infinite-layer NdNiO2 by DFT-HSE06 (remark: 4f levels left out) → calculated Eg 0.00 eV
Sr3AtO7 (space group Cm) by DFT-r2SCAN → calculated Eg 1.03 eV
sodium lithium titanium sulfide NaLiTiS3 (space group P21/m) by DFT-HSE06 → calculated Eg 1.70 eV
C4HN5 (space group P21/c) by DFT-HSE06 → calculated Eg 5.10 eV